Computed values

DFT (r2SCAN) predicts that interstitial vanadium diffusion in HfN (hafnium nitride) (No. 225) has a Q_Bader(V), lowest-energy state of 0.74 e, a local magnetic moment on V in the most stable configuration of 0 Bohr magnetons, a defect-induced volume change upon relaxation, lowest-energy state of 20.4 Å³, a shortest V–N interatomic distance in the most stable configuration of 1.96 Å and a shortest V–Hf interatomic distance in the most stable configuration of 2.12 Å.